First-principles data

Task: estimate the DFT-r2SCAN result for BeSiAs2 (P-4m2, #115) (anion: As).
Answer: ΔE_rxn for hydrolytic decomposition yielding AsH3 -2.15 eV per H₂O